Calculated properties

At the vdW-DF2 level, AlCl3 adsorbed on bare TiC(100) (coverage 0.82 per nm², intact) (remark: the same calculation in r2SCAN+rVV10 missed its lab check; counts from the monomer, though the vapour can be largely dimers) shows an energy of adsorption, negative when adsorption is favorable of -1.86 eV. According to LAK on r2SCAN geometries, an O atom (bonded to 2 In and 1 Ga; to 2 In, 1 Ga and 1 Zn without the defect; 3.18 Å from the defect) at interstitial H (charge -1; as a hydroxyl; nearest metals Ga at 2.5 Å, Zn at 2.5 Å, Ga at 2.6 Å, In at 3.0 Å and Zn at 3.4 Å) in amorphous In-Ga-Zn-O (In:Ga:Zn = 1:3:2) (remark: such values missed their lab check; a learned potential made the glass; metals trap two of the electrons, and in HSE06 such forms are almost never as stable as charge +1) has a ¹⁷O quadrupolar coupling constant C_Q of 4.92 MHz. According to ωB97M-V//ωB97X-D3(BJ), e + MoSF3 → F + MoSF2+ + 2e (dissociative ionization, gas phase) (remark: not checked against measurements) has an Eth (thermochemical, 0 K) of 13.59 eV. At the scalar-relativistic ωB97M-V level, an isolated pair of neutral H and I atoms (lowest electronic state found, head-on collision, by centre-of-mass energy) (remark: not checked against measurements) shows a minimum interatomic separation R_min in a collision at 1 eV of 1.159 Å, a minimum interatomic separation R_min in a collision at 3 eV of 1.098 Å, a minimum interatomic separation R_min in a collision at 10 eV of 0.965 Å, a minimum interatomic separation R_min in a collision at 30 eV of 0.781 Å, a minimum interatomic separation R_min in a collision at 100 eV of 0.544 Å and a minimum interatomic separation R_min in a collision at 300 eV of 0.3615 Å. At the rev-vdW-DF2 level, SiF(CH3)2 on Ir(111) (remark: this method missed its lab check) shows a formation energy ΔEf with respect to gaseous CH4, SiH4, HF and H2 of -2.21 eV. At the HSE06 on r2SCAN geometries level, an additional Ru atom in organosilicate glass (SiCOH) containing one CH3 group for every three Si (EF at midgap) (remark: not checked against measurements; the glass is a bond-switching model) shows a thermodynamically stable charge state of 0.00 e. At the HSE06 on r2SCAN geometries level, a Zn atom (bonded to 4 O at 1.95 to 2.05 Å) in low-density non-crystalline InGaZnO4 (mass density 5.24 g/cm³) (defect-free, melt-quenched sample 6) (remark: such values missed their lab check; a learned potential made the glass; the sign means little, as η is near 1) shows a C_Q(⁶⁷Zn) of 20.5 MHz. At the hybrid DFT (HSE06) level, Y on Li's site in ferroelectric LiTaO3 (space group R3c) (with the pure elements as reservoirs) (remark: a hybrid suits this metal reservoir poorly; not checked against measurements) shows a formation energy ΔEf with the Fermi level at the center of the bandgap of -4.25 eV, an equilibrium charge state for a mid-gap Fermi level of 2 e and a formation energy at the VBM for charge state +2 of -9.74 eV. According to HSE06 on r2SCAN geometries, a Ga atom (bonded to 4 O at 1.85 to 1.89 Å) (the lower in coupling of 2 such) in amorphous Ga2O3 (defect-free, quenched sample 1) (remark: such values missed their lab check; a learned potential made the glass) has a gallium-71 quadrupolar coupling C_Q of -12.6 MHz. At the rev-vdW-DF2 level, C2H5* on the Si-terminated hexagonal MoSi2(10-11) surface shows a q_ads (Bader) of -0.59 e, a ΔWF on adsorption, 1.07 nm² per adsorbate of -0.42 eV and a highest harmonic wavenumber of the adsorbate of 2998 cm-1. At the DFT (r2SCAN) level, the point defect Ti(i) in hexagonal lanthanum oxide (remark: this charge state isn't settled) shows a QTAIM charge of the Ti atom with the defect in the +4 charge state of 2.22 e, a QTAIM charge of the Ti atom with the defect in the +2 charge state of 1.61 e, a QTAIM charge of the Ti atom with the defect in the +1 charge state of 1.25 e, a QTAIM charge of the Ti atom with the defect in the -1 charge state of 1.25 e and a QTAIM charge of the Ti atom with the defect in the -2 charge state of 1.18 e. At the RPBE//rev-vdW-DF2 level, the ring species cyclo[CH(Si)CHCHCHCH] adsorbed on Si-terminated PtSi(011), axes ordered b < a < c (remark: the same calculation in rev-vdW-DF2 missed its lab check) shows an energy of formation from SiH4(g), CH4(g) and H2(g) of 6.19 eV. At the r2SCAN+rVV10 level, HfO2:Y (tetragonal P42/nmc, 12.5 cat.% Y, compensating V_O at 3.12% of O sites, dopants sequentially filling adjacent cation planes ⊥ polar-phase c axis) (fully relaxed Hf28Y4O62 supercell) (remark: this method missed its lab check; the tetragonal cell is distorted, and is tetragonal only on average) shows a ⟨ε^S⟩, static relative permittivity of 28.3, a lowest principal clamped static permittivity ε^S of 23.6, an ε2^S (static, ε1^S ≤ ε2^S ≤ ε3^S, principal values) of 30.3 and a greatest principal value of the static relative permittivity tensor at zero strain change of 31.1. At the r2SCAN+rVV10 level, the ligand transfer F* + Sn(acac)2 → acac* + SnF(acac), which hands acac to a top La atom (originally bonded to 9 F) on LaF3(0001) (1.33 nm² supercell) (remark: the ligand ends on another atom) shows a ZPVE correction to ΔE_rxn (separated products relative to separated reactants) of 0.00 eV. According to harmonic transition-state theory on rev-vdW-DF2, CH3C(CH)OH(a) → CH3C(CH)O(a) + H(a) on NiSi(111)-Ni/Si (remark: this method missed its lab check on barriers) has a log10 k_fwd (s⁻¹) at 200 °C of 8.0, a log10 k_fwd (s⁻¹) at 300 °C of 8.8, a log10 k_fwd (s⁻¹) at 400 °C of 9.4 and a log10 of the reverse rate constant in s⁻¹ at 300 °C, per site at unit coverages of -3.1. According to PBE0-D3(BJ), the gas-phase reaction Mg(acac)2(SMe2) → Mg(acac)2 + Me2S (acac: acetylacetonato) has a d(Mg-S) to the leaving ligand in the reactant of 2.684 Å, a total Wiberg-Mayer bond order to the leaving ligand of 0.12, a relaxed force constant of the breaking bond of 31 N/m, a net Bader charge on the leaving group in the reactant of 0.02 e and an electronic dissociation energy to frozen fragments of 72 kJ mol⁻¹. At the RPA@PBEsol//r2SCAN+rVV10 level, aniline adsorbed on dried amorphous SiO2, with strained, exposed Si and 1.4 free OH per nm² (coverage 0.69 per nm², intact) (remark: the same calculation in CCSD(T)-corrected RPA+rSE missed its lab check; one small patch, and a learned potential made the glass; the surface is metastable, as it has a lower form) shows an energy of adsorption, negative when adsorption is favorable of -1.69 eV. At the PBE0-D3(BJ) on r2SCAN+rVV10 geometries level, one H2O molecule in organosilicate glass (SiCOH) with one methyl group to each Si (modelled as Si22C22O33H66) (remark: not checked against measurements; the glass is a bond-switching model) shows an energy of solution at the energetically preferred site (w.r.t. the free gas, negative means bound, median of 5 model cells) of -0.50 eV. According to HSE06-D3//r2SCAN+rVV10, SiBr4 adsorbed on hydroxylated monoclinic HfO2(-111), with 2.3 terminal OH and 2.3 bridging OH per nm² (coverage 0.76 per nm², reacted: split into SiBr3 (on Hf and O) and Br (on Hf), 1 Br-Si bond opened) (remark: not checked against measurements; other products may be lower) has a reaction energy for chemisorption from the gas, with reaction at the surface (negative = exothermic) of -3.16 eV. At the ωB97M-V//ωB97X-D3(BJ) level, the gas-phase dissociation TaCl4(OH)⁻ → TaCl4 + OH⁻ (remark: not checked against measurements) shows a fragmentation energy at 0 K of 5.03 eV. According to ωB97M-V/SMD//B3LYP-D4, NH2O⁻ attack on a Si(OH)3-OSiH3 cluster representing SiO2 with Si–O bond rupture in aqueous medium (1 M etchant, 3 more waters treated explicitly, associative channel) (remark: this method missed its lab check) has a Gibbs free energy barrier at 25 °C (largest rise from the reactants or any preceding minimum) of 56.0 kJ mol⁻¹, a log10 of the reaction rate per bond in 1/s from the Eyring equation at 25 °C with 1 M etchant of 3.0 and a log_10 of the per-bond second-order Eyring rate constant (M⁻¹ s⁻¹) at 25 °C in the dilute limit of 8.5. At the ωB97X-D3(BJ) level, gaseous HfFCl2⁺ (singlet, cation of: dichlorofluorohafnium) shows a zero-point vibrational energy of 0.124 eV. At the LC-ωPBE-D3(BJ)/SMD//B3LYP-D4 with no outer waters level, the conversion of [WO(OH)3(H2O)2] to [WOF(OH)2(H2O)2] in water with uptake of HF and release of H2O (remark: not checked against measurements, and ωB97M-V/SMD's mean absolute error on binding constants is 8.1 log units) shows a log_10 K (25 °C) of 8.2. According to PBE0-D3(BJ)//ωB97X-D3(BJ), the reactant complex of the gas-phase oxidative addition Ni(CO)3 + CH3OH → NiH(CH3O)(CO)3 (singlet) (remark: not checked against measurements) has a ΔH_298 with respect to the isolated reactants of -25.4 kJ mol⁻¹.